{"formula": "Bi2YO4Cl", "sg": "P4/mmm", "case": "+2.25% axial strain in the [001] direction", "xc": "PBE", "electron effective mass m* [m_0]": 0.28}
{"formula": "ordered Hf0.5Zr0.5SiO4", "sg": "I-4m2", "case": "under biaxial strain of -0.5% in the (110) plane", "xc": "PBE", "remark": "doubtful", "electron effective mass m* [m_0]": 2.01}